Computed values

Formula & Symmetry & Functional & Average Bader charge of Rb [e] & Average Bader charge of Ce [e] & Average Bader charge of S [e] \\
\hline
Ce$_{2}$RbS$_{4}$ & Pnma, #62 & r²SCAN+rVV10 & 0.81 & 1.97 & -1.19 \\